DFT results

* MoTe2 monolayer supported on TiN (110): r2SCAN+rVV10 with HSE06 band edges (remark: this method failed a lab check: a barrier's change between two contacts, against spectra) ΦBn 0.357 eV, ΦBp 1.02 eV
* Ti5Al2C3 (0001) (R-3m) contact to AlN (0001)A (P63mc): r2SCAN+rVV10 with HSE06 band edges (remark: this method failed a lab check: a barrier's change between two metals on one substrate) ΦBn 2.91 eV, ΦBp 2.74 eV
* Ag (111) on Al2SiO5 (101): r2SCAN+rVV10 with HSE06 band edges ΦBn 2.64 eV
* C2/m Ni3Sn4(001) on I-42m Cu2HgSiTe4(001): r2SCAN+rVV10 with HSE06 band edges (remark: this method failed a lab check: a barrier's change between two metals on one substrate) ΦBn 0.168 eV, ΦBp 0.525 eV
* Al (110) (Fm-3m) contact to BiAlO3 (11-20) (R3c): r2SCAN+rVV10 with HSE06 band edges (remark: this method failed a lab check: a barrier's change between two metals on one substrate) ΦBn -0.0167 eV, ΦBp 3.70 eV
* TiAlN2 (001) (P4/mmm) [rock salt (100)] contact to AgAlSe2 (103) (I-42d): r2SCAN+rVV10 with HSE06 band edges (remark: this method failed a lab check: a barrier's change between two metals on one substrate) ΦBn 0.817 eV, ΦBp 1.50 eV
* Be contact on InGaAs2 (110): r2SCAN with HSE06 band edges (remark: this method failed a lab check: a barrier's change between two contacts on one III–V crystal; this method failed a lab check: a barrier's change between two nitrides or other such compounds on Si or Ge) ΦBn -0.388 eV, ΦBp 0.907 eV
* GdSi contact on InP (001): r2SCAN with HSE06 band edges (remark: this method failed a lab check: a barrier's change between two contacts on one III–V crystal; this method failed a lab check: a barrier's change between two nitrides or other such compounds on Si or Ge; 4f levels left out) ΦBn -0.0408 eV, ΦBp 1.38 eV
* TaMoN (001) (P4/nmm) contact to SrS (100) (Fm-3m): r2SCAN+rVV10 with HSE06 band edges (remark: this method failed a lab check: a barrier's change between two metals on one substrate) ΦBn 0.00596 eV, ΦBp 3.41 eV
* Au (100) (Fm-3m) contact to KMgH3 (100) (Pm-3m): r2SCAN+rVV10 with HSE06 band edges (remark: this method failed a lab check: a barrier's change between two metals on one substrate) ΦBn 1.10 eV, ΦBp 2.51 eV
* monolayer WSe2 on Sc(10-10): r2SCAN+rVV10 with HSE06 band edges (remark: the sheet didn't stay whole; this method failed a lab check: a barrier's change between two contacts, against spectra) ΦBn 0.830 eV, ΦBp 0.919 eV
* Hf (0001) on LiYF4 (101): r2SCAN+rVV10 with HSE06 band edges ΦBn 3.16 eV
* IrO2 contact on InAlAs2 (001): r2SCAN with HSE06 band edges (remark: this method failed a lab check: a barrier's change between two contacts on one III–V crystal; this method failed a lab check: a barrier's change between two nitrides or other such compounds on Si or Ge) ΦBn 0.965 eV, ΦBp 0.395 eV
* MoC (10-10) (P-6m2) contact to InSb (100) (F-43m): r2SCAN+rVV10 with HSE06 band edges (remark: this method failed a lab check: a barrier's change between two metals on one substrate) ΦBn -0.0367 eV, ΦBp 0.125 eV
* LaRh2 (111) (Fd-3m) contact to InSe (0001) (P-6m2): r2SCAN+rVV10 with HSE06 band edges (remark: this method failed a lab check: a barrier's change between two metals on one substrate) ΦBn 0.0232 eV, ΦBp 1.08 eV
* YGa2 (0001) (P6/mmm) contact to Cu2SiS3 (010) (Cc): r2SCAN+rVV10 with HSE06 band edges (remark: this method failed a lab check: a barrier's change between two metals on one substrate) ΦBn 1.10 eV, ΦBp 1.41 eV